Computed values

| crystal | symmetry | system | theory | remark | result |
|---|---|---|---|---|---|
| YAgSe2 | P3m1 | - | PET-OMAD-S (machine-learned potential) | - | min. optical phonon freq. at Γ (imag. as negative) 64.62 cm-1; lattice thermal conductivity at 300 K, averaged over x, y and z 1.066 W/m-K; lattice thermal conductivity κ⊥ (normal to c) at 300 K 1.273 W/m-K; lattice thermal conductivity κL along c at 300 K 0.652 W/m-K; direction-averaged lattice contribution to the thermal conductivity at 300 K with every element isotopically pure 1.068 W/m-K |
| Cd3Hg3Se5Te | P3m1 | - | Stillinger-Weber (force field) | - | min. optical phonon freq. at Γ (imag. as negative) 25.34 cm-1 |
| CrPd4 | I4/m | - | GGA-PBEsol | not the ground state | min. optical phonon freq. at Γ (imag. as negative) 126.3 cm-1 |
| ordered Si0.4375Ge0.5625 | P3m1 | +2.4% uniaxial strain along [0001], other dimensions held | r²SCAN | - | min. optical phonon freq. at Γ (imag. as negative) 39.73 cm-1 |
| YScInN3 | P3m1 | - | SG4 | - | min. optical phonon freq. at Γ (imag. as negative) 106.5 cm-1; direction-averaged optical dielectric constant 9.424; n∞ (orientational average) 3.070 |
| Hg6S5Se | C222 | - | r²SCAN | - | min. optical phonon freq. at Γ (imag. as negative) 16.61 cm-1 |
| MgRh2NiC | P4/mmm | - | GGA-PBEsol | - | min. optical phonon freq. at Γ (imag. as negative) 114.9 cm-1 |
| FeSi-type PtAl | - | +0.8% biaxial strain in the (111) plane | r²SCAN | - | min. optical phonon freq. at Γ (imag. as negative) 95.40 cm-1 |
| CaClI | C2/m | at 2 GPa | PBEsol+D3 | - | min. optical phonon freq. at Γ (imag. as negative) 42.02 cm-1 |
| Cs4TlI4Cl | I4 | -0.8% uniaxial strain along [100] | GGA-PBEsol | - | min. optical phonon freq. at Γ (imag. as negative) 22.40 cm-1 |
| GdGa3O6 | R3 | +2.4% uniaxial strain along [0001], other dimensions held | r²SCAN | - | min. optical phonon freq. at Γ (imag. as negative) 124.6 cm-1 |
| CdO | Fm-3m | +0.8% biaxial strain in the (001) plane | HISS | - | min. optical phonon freq. at Γ (imag. as negative) 234.8 cm-1 |
| Rb2AuH5 | I4mm | +1.2% biaxial strain in the (001) plane | HISS+SOC | - | min. optical phonon freq. at Γ (imag. as negative) 61.46 cm-1 |
| ordered SnSe0.5Te0.5 | R-3m | - | GGA-PBEsol | - | min. optical phonon freq. at Γ (imag. as negative) 28.52 cm-1 |
| full-Heusler Fe2GaV | - | - | HSE | - | min. optical phonon freq. at Γ (imag. as negative) 230.1 cm-1 |
| ordered Hg0.5Zn0.5Te | P-4m2 | -3% biaxial strain in the (001) plane | GGA-PBEsol | - | min. optical phonon freq. at Γ (imag. as negative) 25.14 cm-1; lattice thermal conductivity at 300 K, averaged over x, y and z 1.998 W/m-K; lattice thermal conductivity κ⊥ (normal to c) at 300 K 2.125 W/m-K; lattice thermal conductivity κL along c at 300 K 1.742 W/m-K; direction-averaged lattice contribution to the thermal conductivity at 300 K with every element isotopically pure 2.013 W/m-K |
| CsSrInCl6 | P312 | - | GGA-PBEsol | - | min. optical phonon freq. at Γ (imag. as negative) 17.04 cm-1; direction-averaged optical dielectric constant 2.553; n∞ (orientational average) 1.598; birefringence (ne − no) -0.065 |
| Ca2HgF6 | Immm | -2.4% biaxial strain in the (001) plane | GGA-PBEsol | - | min. optical phonon freq. at Γ (imag. as negative) 100.1 cm-1; direction-averaged optical dielectric constant 2.737; n∞ (orientational average) 1.654 |
| CoPd3 | Pm-3m | - | GGA-PBEsol | - | min. optical phonon freq. at Γ (imag. as negative) 145.2 cm-1 |
| SrPbSO6 | P312 | on the lattice of CaPbSO6 | HISS+SOC | - | min. optical phonon freq. at Γ (imag. as negative) 27.64 cm-1 |
| Li3Ta2BiO9 | P-3m1 | - | GGA-PBEsol | - | min. optical phonon freq. at Γ (imag. as negative) -193.1 cm-1; direction-averaged optical dielectric constant 5.032; n∞ (orientational average) 2.243; birefringence (ne − no) 0.045 |
| ZrTiCu | P4/nmm | - | HSE | - | min. optical phonon freq. at Γ (imag. as negative) 82.70 cm-1 |
| Lu2CuAl3 | Cm | - | MACE-MPA-0 (machine-learned potential) | - | min. optical phonon freq. at Γ (imag. as negative) 49.82 cm-1 |
| V3Au2 | I4/mmm | - | PET-OMat-S (machine-learned potential) | - | min. optical phonon freq. at Γ (imag. as negative) 70.06 cm-1 |
| AuZn5 | P-62m | -0.5% biaxial strain in the (0001) plane | MACE-MPA-0 (machine-learned potential) | - | min. optical phonon freq. at Γ (imag. as negative) 57.66 cm-1 |
| stannite-type Cu2CdSiTe4 | - | - | GGA-PBEsol | - | min. optical phonon freq. at Γ (imag. as negative) 41.57 cm-1; lattice thermal conductivity at 300 K, averaged over x, y and z 5.633 W/m-K; lattice thermal conductivity κ⊥ (normal to c) at 300 K 5.931 W/m-K; lattice thermal conductivity κL along c at 300 K 5.036 W/m-K; direction-averaged lattice contribution to the thermal conductivity at 300 K with every element isotopically pure 5.753 W/m-K |
| TiMoN | P4/mmm | - | PET-OMat-S (machine-learned potential) | - | min. optical phonon freq. at Γ (imag. as negative) 214.4 cm-1 |
| Sr2AuBiO6 | C2/m | - | r²SCAN | - | min. optical phonon freq. at Γ (imag. as negative) 80.06 cm-1; direction-averaged optical dielectric constant 4.952; n∞ (orientational average) 2.225 |
| B2NP | P3m1 | +3% biaxial strain in the (10-10) plane | PET-OMAD-S (machine-learned potential) | - | min. optical phonon freq. at Γ (imag. as negative) 260.5 cm-1 |
| ScHgZnAl | F-43m | - | HSE | - | min. optical phonon freq. at Γ (imag. as negative) 107.4 cm-1 |
| CuScSiTe4 | I-4 | - | r²SCAN | - | min. optical phonon freq. at Γ (imag. as negative) 42.89 cm-1 |
| In2B5N6P | R3m | on the lattice of Ga2B5N6P | PET-MAD-S 1.6 (machine-learned potential) | - | min. optical phonon freq. at Γ (imag. as negative) -29.14 cm-1 |